formula & system & functional & remark & result \\
\hline
SrTiO3(001) (tetragonal, TiO2-terminated), bare before adsorption of 14.9 HF per nm² & 1.21 nm² cell & r2SCAN+rVV10 & a rebuilt layer, which a real surface needn't reach; from a provisional projection & average Ti-O back-bond ICOHP before surface modification (bonds that stay intact, surface Ti that receives 2 added F) -4.88 eV; post-modification mean ICOHP of surviving back bonds to O at surface Ti bonded to 2 added F -4.97 eV \\
gas-phase reaction of Rh(C2H4)(acac) with H2S to give RhH(C2H4)(acac)(SH) & acac: acetylacetonate & transition-state theory with Eckart tunneling on r2SCAN-D4//ωB97X-D3(BJ) & the same calculation in ωB97M-V missed its lab check on rates; in ωB97M-V at 300 °C it's limited by collisions, so only an upper bound; overstated, as the saddle lies below the reactants; may be far slower at low pressure & base-10 logarithm of the limiting high-pressure rate constant k_∞ in cm³ molecule⁻¹ s⁻¹ at 100 °C -9.4; base-10 logarithm of the limiting high-pressure rate constant k_∞ in cm³ molecule⁻¹ s⁻¹ at 200 °C -9.3; base-10 logarithm of the limiting high-pressure rate constant k_∞ in cm³ molecule⁻¹ s⁻¹ at 300 °C -9.3; base-10 logarithm of the limiting high-pressure rate constant k_∞ in cm³ molecule⁻¹ s⁻¹ at 400 °C -9.3 \\